Calculated properties

CaCl2 (Fm-3m), (111) surface, 7.6 Å film by PW91 (remark: doubtful: it includes the strain energy of another functional's geometry) → E_surf 0.1 J m-2